Computed values

Sn₂GeSiO₈ (C2), -1% isotropic strain within the (001) plane
functional: MACE-MPA-0+D3(BJ) (machine-learned potential)
strain energy per atom: 0.206 meV atom⁻¹
mean in-plane stress (negative in compression): -0.205 GPa

cubic K₂ReBr₆, -1% isotropic strain within the (111) plane
functional: HSE06@PBE
remark: not the ground state
maximum spin magnetic moment on a single atom: 2.207 μ_B

HfZr₃O₈ (P-42m), -1% isotropic strain within the (110) plane
functional: PBEsol
minimum optical phonon frequency ω_min at the Γ point (imaginary modes negative): 93.23 cm-1
ε∞ (isotropic average): 5.508
directionally averaged long-wavelength refractive index: 2.347

V₂TaTiC₄ (P2/c), +1.5% isotropic strain within the (100) plane
functional: PBE
largest V–ligand distance in the first coordination shell: 2.167 Å
relative change in the (100) interplanar spacing: -0.901 %